With r2SCAN+rVV10//rev-vdW-DF2, we obtain for the NH₃* + Cl* → NH₂* + HCl* step on the (110) surface of Mo (remark: the same calculation in rev-vdW-DF2 missed its lab check; probably too high; only an estimate, as no saddle converged) an energy barrier measured from the isolated adsorbed reactants of 1.88 eV.
Calculations on one Ar atom in a-Al₃O₃N (lowest-energy site in one cell, centered 2.14 Å from the nearest atom of the pristine glass, shortest contact Ar–Al 2.49 Å) with r2SCAN on r2SCAN+rVV10 geometries (remark: not checked against measurements; a learned potential made the glass; bonds of the glass change) yield a gas insertion energy E_ins (w.r.t. the free gas, negative for binding) of 2.58 eV.
Calculations on gaseous Mg(NH2)2 with PBE0-D3(BJ) yield a central-atom-to-ligand Mg-N distance of 1.886 Å, an IAO partial charge of the central Mg atom of 1.63 e and a QTAIM charge on the central Mg of 1.70 e.
Calculations on Chevrel-phase TlMo₆S₈ (DFT-r2SCAN optimised crystal structure) with LAK + Boltzmann transport with a constant mean free path (remark: the same calculation in r2SCAN missed its lab check) yield an apparent carrier conc. n_Hall at 295 K (from magnitude of avg. RH) of 0.862 ×10²² cm⁻³ and a Hall mobility per nm of mean free path at 295 K of 1.82 cm² V⁻¹ s⁻¹.